Simulation summary

GeSi2C2Sn (space group P3m1), neutral Sn interstitial, 24-atom cell, from the pure elements by PET-MAD-S 1.6 (machine-learned potential) → defect formation energy 5.62 eV
(100) InN$_5$Sc$_4$ surface (space group C2/m), 9.2 Å film by LDA (remark: doubtful: it includes the strain energy of another functional's geometry) → surface energy 3.47 J/m²
C$_5$Ta$_4$Zr (space group Immm) by MACE-MPA-0 (machine-learned potential) → V/N 11.5 Å3/atom
Ga$_6$Se$_5$Te, atomically thin sheet by r²SCAN → calculated band gap E$_g$ 2.24 eV
Ta2O5 (space group Pmmn), (010) surface, 19.5 Å film by GGA-PBEsol → calculated band gap E$_g$ 0.89 eV [experiment: bulk Ta2O5 (phase not stated): band gap = 4.0 eV (approximate)]
As$_2$CaFeMn (space group I$\bar{4}$m2) by GGA-PBEsol → E$_f$ -0.56 eV per atom
AsGa$_5$N$_2$P$_2$ (space group Cm), O$_{\mathrm{N}}$ (site 1 of 2), 1 in 6 by LDA → N(E) within ~0.4 eV of E$_F$ 0.114 states/eV per atom
CrB-type CaSi (space group Cmcm), (001) surface, 5.8 Å film by GGA-PBEsol → average nearest-neighbor distance 2.726 angstrom, separation of the film's two opposite outermost atomic planes 4.135 angstrom, separation of the closest pair of atoms 2.366 angstrom
(0001) GaInO$_3$ surface (space group R$\bar{3}$), 9.4 Å film by GGA-PBEsol → surface energy 1.17 J/m²
Co2PtNiAl4 (space group P4/mmm) by GGA-PBEsol → N(E) within ~0.2 eV of E$_F$ 0.435 states/eV per atom, Hill shear modulus 88.68 GPa, E$_{VRH}$ 230.4 GPa, C11 305.3 GPa, C12 110.2 GPa, C13 165.3 GPa
α-Si$_3$Ta$_5$, Ge$_{\mathrm{Si}}$ (9-fold site), 16.7% Ge by GGA-PBE → N(E) within ~0.4 eV of E$_F$ 0.378 states/eV per atom
Cl$_2$P$_2$TiZr, Bi$_{\mathrm{Ti}}$ in a sheet, 1 in 6 by GGA-PBEsol (remark: doubtful) → EA 5.42 eV
(001) GeSi surface (space group Pmma), 16.5 Å film, hydrogen-capped by HSE06@PBE → calculated smallest valence-to-conduction band gap at the same k-point 1.370 eV
Ti4TaSiGe6 (space group P2) by PET-OMat-S (machine-learned potential) → highest Γ-point phonon frequency of the simulation cell 339.6 cm⁻¹
(100) orthorhombic BaH$_2$ surface, 13.3 Å film by GGA-PBEsol → EA 2.05 eV
CaMnBi2 (space group P4/nmm), (100) surface, 4.6 Å film by GGA-PBE (remark: not the ground state) → net magnetization 1.01 μ_B/atom